Computed values

When V4CN3 in #221 (under 7.5 GPa pressure) is calculated with PBEsol, the DOS within ~0.2 eV of EF is 0.691 states/eV per atom, the polycrystalline shear modulus in the Voigt-Reuss-Hill approximation is 211.1 GPa, the polycrystalline Young's modulus (Hill) is 532.9 GPa, the elastic constant C11 is 783.3 GPa, the elastic constant C12 is 168.9 GPa and the elastic constant C44 is 163.6 GPa.
When ZnGeS3 in R3m is calculated with rev-vdW-DF2, the DOS within ~0.2 eV of EF is 0.257 states/eV per atom.
When Sn2PbSi in #160 (in the Sn2GeSi lattice) is calculated with PBE, the DOS within ~0.2 eV of EF is 0.095 states/eV per atom.
When AgCuSe in #129 ([110] axis strained by +1.5%, remaining dimensions unchanged) is calculated with PBEsol (remark: doubtful), the DOS within ~0.2 eV of EF is 0.099 states/eV per atom.
We ran LDA on a two-dimensional crystal of NbSe2 and found that its DOS within ~0.2 eV of EF is 0.862 states/eV per atom.
We ran PBE+D3(BJ) on ordered In0.5Ga1.5NAs in #38 and found that its DOS within ~0.2 eV of EF is 0.177 states/eV per atom.
We ran PBE on In2GeO2 in #15 and found that its DOS within ~0.2 eV of EF is 0.280 states/eV per atom.
We ran WC on NbMo2 in #164 ((0001) in-plane biaxial strain of +1.2%) and found that its DOS within ~0.2 eV of EF is 0.559 states/eV per atom.
When rock-salt HfC ((001) in-plane biaxial strain of -2%) is calculated with PBEsol, the DOS within ~0.2 eV of EF is 0.145 states/eV per atom, the E_strain is 20.03 meV/atom and the mean in-plane stress (negative in compression) is -13.75 GPa.
We ran LAK on RuRh in #5 (under 16 GPa pressure) and found that its DOS within ~0.2 eV of EF is 0.857 states/eV per atom.
We ran PBE on RuCoNi in #11 ((100) in-plane biaxial strain of +1.5%) and found that its DOS within ~0.2 eV of EF is 1.445 states/eV per atom, its spin polarization near the Fermi level is -16.42 % and its maximum local spin moment is 1.164 Bohr magnetons.
When CrFePtNi in #99 is calculated with PBE, the DOS within ~0.2 eV of EF is 0.960 states/eV per atom, the ⟨vF⟩ is 2.736 10⁵ m/s, the spin polarization near the Fermi level is -12.98 % and the maximum local spin moment is 2.847 Bohr magnetons.